First-principles data

Crystal; Symmetry; Method; Remark; Result
cubic BaMoO3; -; SCAN; -; mean atomic volume 13.1 A^3/atom
tetragonal Ta2Ru; I4/mcm, #140; r2SCAN; -; (ρλ)_c 12.26 10⁻¹⁶ Ω m²
monoclinic NbVMoO8; Cm, #8; r2SCAN+rVV10; doubtful: it includes the strain energy of another functional's geometry; ΔEf -2.50 eV per atom
tetragonal BeMgSn2As4; I-4, #82; r2SCAN; doubtful; electron band mass 0.09 m_e